spinel Ge<sub>2</sub>SiN<sub>4</sub>, (111) in-plane biaxial strain of +2% by DD-RSH-CAM -> theoretical E<sub>g</sub> (direct) 3.300 eV